Simulation summary

hydroxylated α-Al2O3(0001), with 15.3 bridging OH per nm², C atom (in C12H29N3Ta; bonded to N and 3 C) of the adsorbed product of the step O-H* + Ta(NtBu)(NEt2)3 → O-Ta(NtBu)(NEt2)2* + HNEt2, coverage 0.73 per nm² by PBEsol ΔSCF on r2SCAN+rVV10 geometries (remark: not checked against measurements; the product may have lower forms) → core-level C 1s binding-energy shift (relative to C bonded to N and 3 C in gaseous Ta(NtBu)(NEt2)3) -1.08 eV
Σ25 (710)[001] symmetric tilt grain boundary in β-Sn by r2SCAN (remark: this method missed its lab check; r2SCAN puts another bulk phase lower; may depend on the cell's size; the boundary is a wide layer) → excess volume per area -0.08 Å
freestanding Hf₀.₅Zr₀.₅O₂ membrane with (001) faces and 6 cation layers, derived from the polar oIII polymorph (Pca2_1), polar axis c, Hf and Zr in alternate planes, with 1 × (O replaced by 2 Cl) on each face per 26 Å² cell, faces named by its polarization as cut by LDA on r2SCAN+rVV10 geometries (remark: not checked against measurements; the film left that phase as it relaxed, and what it became depends on the search) → vacuum level at the polarization's positive face minus that at its negative face -0.16 eV
reaction of H₃O⁺(aq) with the GeO₂ model cluster Ge(OH)₃-OGe(OH)₃ that hydrolyzes the Ge–O bond, 1 further explicit water, etchant at 1 mol/L, associative path by LC-ωPBE-D3(BJ)/SMD//B3LYP-D4 (remark: this method missed its lab check; with so few waters the separated reactants lie too high, so the etchant seems too reactive) → Gibbs energy of the reactant complex relative to the separated reactants (25 °C) 19.6 kJ/mol, Gibbs energy of the first transition state relative to the separated reactants (Ge-O forms, 25 °C) 33.8 kJ/mol, Gibbs energy of the first intermediate relative to the separated reactants (adduct, 25 °C) 32.3 kJ/mol, Gibbs energy of the second transition state relative to the separated reactants (H transfer, 25 °C) 48.8 kJ/mol, Gibbs energy of the second intermediate relative to the separated reactants (adduct, 25 °C) 40.3 kJ/mol, Gibbs energy of the third transition state relative to the separated reactants (Ge-O breaks and H transfer, 25 °C) 55.0 kJ/mol
aqueous cleavage of the Si-N bond of SiCl(OH)2-NHSiH3 (a cluster model of nitride with leftover Cl) by OH⁻ with N(CH3)4⁺, 3 further explicit waters, etchant at 1 mol/L, its parts already together, associative path by LC-ωPBE-D3(BJ)/SMD//B3LYP-D4 (remark: this method missed its lab check) → Gibbs energy of the product complex relative to the separated reactants (25 °C) -51.5 kJ/mol
gas-phase ligand exchange between WCl₆ and GeH₄ to form WHCl₅ and GeH₃Cl by PW6B95-D3(BJ)//ωB97X-D3(BJ) (remark: not checked against measurements) → reaction enthalpy at 298 K 20.6 kJ/mol
amorphous SiO₂ with a surface concentration of 1.4 free –OH sites/nm², etch step (*O)2Si(OH)2 + H2O(g) → (*O)Si(OH)3 + *OH (H2O breaking the Si-O back bond, with a neighbouring group of the surface as the proton's relay; once the site has reacted with 1 H2O), at the Si that starts bonded to O at 1.61, O at 1.63, O at 1.63 and O at 1.64 Å, whose 1.63 Å bond breaks, 1.45 nm² cell by HSE06-D3(BJ)//r2SCAN+rVV10 with a ωB97M-V cluster correction (remark: r2SCAN+rVV10 missed its lab check on barriers; a higher saddle may lie on the way; one patch of a glass that a learned potential made; one site of one small amorphous model; other bonds change too; the saddle covers only a later part of the step; the saddle covers only part of the step; the surface is metastable, as it has a lower form) → reverse barrier (from an intermediate) 1.16 eV
fluorinated (001)-oriented m-HfO₂ slab with 7.6 bridge-bonded F atoms per nm², F atom (bonded to Mo; F-Mo 1.83 Å) of intact adsorbed MoF6, coverage 0.95 per nm² by r2SCAN on r2SCAN+rVV10 geometries (remark: one of several forms of this termination; the surface is metastable, as it has a lower form; partly dissociated, with a bond stretched by over 18%; at best metastable, as a reacted form is lower; less sure, as electrons probably drifted into a level that the hole pulls down) → Bader charge of F (with the core hole, counting its charge) 0.07 e, adsorbate's gain of Bader electrons with the core hole (which overstates the charge transfer) 0.37
monoclinic ZrO2 (space group P21/c), Al on Zr's site, charge -1, C1 symmetry by PBEsol at r2SCAN's lattice → mean distance from Al to 2 O neighbours (for the defect's Al) 1.909 Å
Sn at the Σ19 (116)[1-10] symmetric tilt grain boundary in bcc Mo, substituting for Mo, 1.63 solute atoms per nm² by PBEsol + Landauer transport (remark: the same calculation in r2SCAN missed its lab check on pure metals' clean boundaries; may not be converged) → specific resistance added to the clean boundary's 0.043 fΩ m², specific resistance 0.863 fΩ m², mean electron reflection probability 52.3 %, Landauer conductance per area 0.6061 ×10¹⁵ S/m²
amorphous In-Zn oxide (In:Zn = 1:3), O atom (bonded to 1 In and 2 Zn; 3.21 Å from the defect) at an O vacancy holding one H (charge +1; as H on metal; the missing O was bonded to 1 In and 3 Zn; nearest metals Zn at 2.0 Å, Zn at 2.1 Å, In at 2.4 Å, Zn at 2.8 Å and Zn at 3.4 Å) by HSE06 on r2SCAN geometries (remark: such values missed their lab check; a learned potential made the glass) → quadrupole coupling C_Q of ¹⁷O 4.57 MHz
unimolecular gas-phase decomposition of CHF₂CF₂CHF₂ to CHF₂CF₂ + CHF₂, parent molecule: 1,1,2,2,3,3-hexafluoropropane by CCSD(T)//ωB97X-D3(BJ) (remark: not checked against measurements) → bond dissociation energy at 0 K 4.01 eV
β-phase Si₃N₄ (0001) surface with areal densities of 6.0 NH₂/nm² and 6.0 NH/nm², band of the Hf-N stretch of NH2 bonded to Hf (the higher in wavenumber of 2 such; one mode per cell) at the reacting site after the step N-HfCl2(NH2)* + NH3 → N-HfCl(NH2)2* + HCl (earlier: HfCl4 binds at N-H and loses Cl as HCl, then NH3 replaces the grafted group's Cl with NH2, releasing HCl), 1.5 nm² cell by r2SCAN+rVV10 (remark: the product may have lower forms; less sure, as it couples to atoms that were held) → share of the named motion in the band 67 %
w-AlN, technetium dopant on an aluminum site (TcAl), charge -1, spin 5/2, about C3v symmetry, nucleus: Al with 4 N at 1.89 Å, 5.05 Å from the atom with the most spin by PBEsol on HSE06 geometries → quadrupole coupling eQVzz/h of ²⁷Al 0.72 MHz, net spin on the atom (in its Voronoi cell) 0.006 electrons
a-HfO₂ on monolayer WSe₂, Hf atom (bonded to 5 O at 2.03 to 2.13 Å; 2.0 Å from the defect's centre; 2.3 Å into the amorphous HfO2 from the interface) at an O vacancy (charge 0; 1.5 Å into the amorphous HfO2 from the interface) in a stack by r2SCAN ΔSCF on HSE06+D3(BJ) geometries (remark: atoms' shifts narrowly missed their lab check; one small model of the interface; the frozen core made Hf's shifts 21% too large in test molecules) → core-level Hf 4f binding-energy shift (relative to the mean line inside the amorphous HfO2 without the defect) -0.82 eV
fluorinated (101̄0)-oriented wurtzite ZnO, fluorine areal density 11.9×10¹⁴ cm⁻², ligand transfer F* + CH3COCl → Cl* + CH3COF, which hands Cl to a top Zn atom (originally bonded to 4 F and 1 O), 1.34 nm² cell by transition-state theory on rev-vdW-DF2//r2SCAN+rVV10 (remark: r2SCAN+rVV10 missed its lab check on barriers; a higher saddle may lie on the way; the barrier may be largely the molecule's release from another site; the surface is metastable, as it has a lower form) → log10 of the rate of crossing the barrier in s⁻¹ (from the gas at 1 Torr, per free site, 150 °C) 2.5, log10 of the rate of crossing the barrier in s⁻¹ (from the gas at 1 Torr, per free site, 250 °C) 2.2, log10 of the rate of crossing the barrier in s⁻¹ (from the gas at 1 Torr, per free site, 350 °C) 2.0